TiMnIrGe (F-43m) by MACE-MPA-0+D3(BJ) (machine-learned potential) -> aggregate compressional wave velocity V_P 5.370 km/s, speed of sound (shear waves, polycrystal) 2.766 km/s, Debye temperature from elastic constants 387.9 K
LiRuNiGa (F-43m) by PET-OMat-S (machine-learned potential) -> aggregate compressional wave velocity V_P 5.293 km/s, speed of sound (shear waves, polycrystal) 2.767 km/s, Debye temperature from elastic constants 398.2 K
Rh5Ni (Cmmm), on the lattice of Rh5Pt by r²SCAN -> aggregate compressional wave velocity V_P 5.578 km/s, speed of sound (shear waves, polycrystal) 3.186 km/s, Debye temperature from elastic constants 437.6 K
WMo3 (Fm-3m), at 5 GPa by PBEsol -> aggregate compressional wave velocity V_P 6.235 km/s, speed of sound (shear waves, polycrystal) 3.321 km/s, Debye temperature from elastic constants 446.3 K
PbO (Fm-3m) by AM05 -> aggregate compressional wave velocity V_P 3.752 km/s, speed of sound (shear waves, polycrystal) 1.973 km/s, Debye temperature from elastic constants 251.5 K
Sc2RuAu (Fm-3m), on the lattice of Sc2RuPd by PET-MAD-S 1.6 (machine-learned potential) -> aggregate compressional wave velocity V_P 4.693 km/s, speed of sound (shear waves, polycrystal) 2.047 km/s, Debye temperature from elastic constants 268.8 K
TiPtPb (F-43m), on the lattice of HfPtPb by PET-OMAD-S (machine-learned potential) -> aggregate compressional wave velocity V_P 3.574 km/s, speed of sound (shear waves, polycrystal) 1.835 km/s, Debye temperature from elastic constants 218.9 K
SbInO3 (Cm) by PBEsol (remark: doubtful: it relaxed to a cell whose proportions differ from the given one's by over 8%) -> aggregate compressional wave velocity V_P 4.326 km/s, speed of sound (shear waves, polycrystal) 2.025 km/s, Debye temperature from elastic constants 271.1 K
Ag4PbBi (F-43m) by SevenNet-l3i5 (machine-learned potential) -> aggregate compressional wave velocity V_P 2.760 km/s, speed of sound (shear waves, polycrystal) 1.037 km/s, Debye temperature from elastic constants 124.5 K
NiSc2S4 (Fd-3m) by PET-OMat-S (machine-learned potential) (remark: not the ground state) -> aggregate compressional wave velocity V_P 5.253 km/s, speed of sound (shear waves, polycrystal) 2.339 km/s, Debye temperature from elastic constants 288.9 K
FeRhNi2 (P4/mmm) by PBEsol -> aggregate compressional wave velocity V_P 6.127 km/s, speed of sound (shear waves, polycrystal) 3.300 km/s, Debye temperature from elastic constants 485.2 K
TiBi (P2_13), on the lattice of ZrBi by PET-OMAD-S (machine-learned potential) -> aggregate compressional wave velocity V_P 2.865 km/s, speed of sound (shear waves, polycrystal) 1.309 km/s, Debye temperature from elastic constants 152.8 K
WLi6 (Fm-3m) by PET-OMAD-S (machine-learned potential) -> aggregate compressional wave velocity V_P 3.783 km/s, speed of sound (shear waves, polycrystal) 2.099 km/s, Debye temperature from elastic constants 265.7 K
MnPtCoAl (F-43m) by SevenNet-0 (machine-learned potential) -> aggregate compressional wave velocity V_P 4.458 km/s, speed of sound (shear waves, polycrystal) 1.317 km/s, Debye temperature from elastic constants 187.9 K
PdNi4Ag (F-43m) by SevenNet-l3i5 (machine-learned potential) -> aggregate compressional wave velocity V_P 5.565 km/s, speed of sound (shear waves, polycrystal) 2.740 km/s, Debye temperature from elastic constants 390.3 K
KSrHgSb (P-43m) by PET-OMat-S+D3(BJ) (machine-learned potential) -> aggregate compressional wave velocity V_P 3.015 km/s, speed of sound (shear waves, polycrystal) 1.877 km/s, Debye temperature from elastic constants 192.7 K